Task: estimate the DFT (r2SCAN) result for Zn₅La₂Ge in Cmcm, orthorhombic.
Answer: unscreened plasma energy of the conduction electrons 2.83 eV, smallest principal value of unscreened ħω_p 2.19 eV, energy of the lowest plasmon mode 13.27 eV, solar-weighted absorptance of an optically thick sample 43 %, daylight transmittance of a 10 nm film 21 % and width of the energy range where the principal components of Re ε differ in sign 0.00 eV

Q: What does DFT (r2SCAN) give for UCu₂Na₂Se₄ in C2/m, monoclinic?
A: The me* along b is 3.6 m_0 and the electron effective mass in a direction tilted 3 degrees from the a axis is 14 m_0.

Task: estimate the DFT (r2SCAN) result for EuTmCuS3 in Cmcm (remark: 4f levels left out).
Answer: theoretical VBM–CBM gap 0.20 eV

Task: estimate the r2SCAN+U shifted to the HSE06 gap result for UTlKBr₆ in P3̄1c, trigonal.
Answer: ordinary refractive index at 589 nm 1.84 and refractive index along the c axis at 589 nm 1.79

Task: estimate the hybrid DFT (HSE06) result for KBrF₆ in R3̄m, rhombohedral.
Answer: theoretical smallest valence-to-conduction band separation at the same k-point 5.04 eV, theoretical band gap including spin-orbit coupling 4.79 eV and theoretical smallest direct gap including spin–orbit coupling (SOC) 4.81 eV

Q: What does r2SCAN+rVV10 give for C₂₈H₃₄N₈O₈S₂ in P1̄, triclinic?
A: The average Bader volume of C is 10.2 Å3, the average Bader volume of H is 5.0 Å3, the average Bader volume of O is 17.0 Å3, the average Bader volume of N is 16.3 Å3 and the average Bader volume of S is 5.1 Å3.

Task: estimate the r2SCAN shifted to the HSE06 gap result for HgK₂O₂ in I4/mmm, tetragonal.
Answer: long-wavelength refractive index 1.81, electronic part of the relative permittivity (εel) 3.26, real part of the complex refractive index at 589 nm 1.86, long-wavelength birefringence 0.355, double refraction for 589 nm light 0.407 and Abbe coefficient 22

Q: What does DFT (r2SCAN) give for Mo2FeNi in P4/mmm?
A: The reflectance at 450 nm is 61 %, the reflectance at 550 nm is 62 %, the reflectance at 633 nm is 62 % and the reflectance at 650 nm is 62 %.